Simulation summary

O-site N complexed with added H near the boundary between amorphous Al2O3 and the (001) face of bixbyite In2O3, 2.5 Å inside the bixbyite In2O3 layer, measured from interface 1
functional: DFT (r2SCAN)
remark: one site in one model; one charge is only metastable; the passivant doesn't stay bonded at the defect; includes a wider rearrangement of the stack; an unsure charge correction; its depth differs with its charge; the same calculation in HSE06 missed its lab check
(+4/+3) charge-transition level measured from the valence-band top of bixbyite In2O3: 1.85 eV